First-principles data

| compound | symmetry | system | functional | remark | maximum zone-center phonon frequency (no LO-TO splitting) [1/cm] |
|---|---|---|---|---|---|
| ZnFe5Mn2 | I4/mmm | - | DFT (PBEsol) | doubtful; without LO-TO splitting | 303 |
| C4H5BrClN3 | P-1 | at 1.5 gigapascals | rVV10 | without LO-TO splitting | 3397 |
| C6H16Cu2N2O12 | P-1 | at 0.5 gigapascals | r2SCAN+D3(BJ) | without LO-TO splitting | 3538 |
| Co2Pt5Zr | I4/mmm | - | SevenNet-l3i5 (machine-learned potential) | without LO-TO splitting | 248 |
| ZrIn4Te4 | P-1 | - | r2SCAN meta-GGA | without LO-TO splitting | 165 |
| Cr3Au | Pm-3n | - | BEEF-vdW | without LO-TO splitting | 242 |
| Ru3WNbTi | P4mm | - | PET-MAD-S 1.6 (machine-learned potential) | without LO-TO splitting | 283 |
| AlRu2Nb | P4/mmm | - | AM05 | without LO-TO splitting | 377 |
| Au2AgIn | I4/mmm | - | SevenNet-l3i5 (machine-learned potential) | without LO-TO splitting | 125 |
| Zn3Mg3Se4Te2 | P3m1 | - | PET-OMAD-S+D3(BJ) (machine-learned potential) | without LO-TO splitting | 337 |
| PbAuY | P6_3/mmc | - | HSE12s+SOC | without LO-TO splitting | 176 |
| Co5O8 | F-43m | - | PET-OMat-S (machine-learned potential) | without LO-TO splitting | 600 |
| CuNi3Au3In3 | P3m1 | - | SevenNet-l3i5 (machine-learned potential) | without LO-TO splitting | 203 |
| NiCo5 | Cmmm | - | SevenNet-0 (machine-learned potential) | without LO-TO splitting | 261 |
| C5H4N2O2 | P2_1/m | at 1 gigapascals | PET-OMAD-S+D3(BJ) (machine-learned potential) | without LO-TO splitting | 3170 |
| Zn3Hg2S2Te3 | R3m | - | DFT (PBEsol) | without LO-TO splitting | 308 |
| AgBGe4N4 | P-43m | - | PBEsol+D3(BJ) | without LO-TO splitting | 1071 |
| NbTiSb | I4mm | - | DFT (PBEsol) | without LO-TO splitting | 241 |
| RuTa7 | I4/mmm | - | PET-OMat-S (machine-learned potential) | without LO-TO splitting | 179 |
| Pd3Ru2Co | R32 | - | SevenNet-0 (machine-learned potential) | without LO-TO splitting | 194 |
| SnSc2Sb | Cmcm | - | MACE-MPA-0 (machine-learned potential) | without LO-TO splitting | 223 |
| TiZrHfO6 | I4mm | - | MACE-MPA-0 (machine-learned potential) | without LO-TO splitting | 670 |
| Au5Mn | Pmmn | - | SevenNet-0 (machine-learned potential) | without LO-TO splitting | 139 |
| Ba2LuBiAu2Te6 | C2/m | - | PET-OMat-S (machine-learned potential) | without LO-TO splitting | 139 |
| ordered ZnS0.2Te0.8 | I-4 | - | SevenNet-0 (machine-learned potential) | without LO-TO splitting | 225 |
| C2H6IAs | Pbca | - | rVV10 | without LO-TO splitting | 3075 |
| C2H4N2S2 | P2_1/c | at 4 gigapascals | rVV10 | without LO-TO splitting | 3046 |
| MoIn6O12 | R-3 | - | r2SCAN+D3(BJ) | without LO-TO splitting | 789 |
| CrRuPd6 | P4/mmm | - | r2SCAN meta-GGA | doubtful; without LO-TO splitting | 215 |
| Ag2Cu7 | P-31m | - | MACE-MPA-0 (machine-learned potential) | without LO-TO splitting | 211 |
| Sr2AgPd3Al4 | P-4m2 | - | PET-OMAD-S (machine-learned potential) | without LO-TO splitting | 287 |
| Ti3Al4C6 | R-3m | - | SevenNet-l3i5 (machine-learned potential) | without LO-TO splitting | 846 |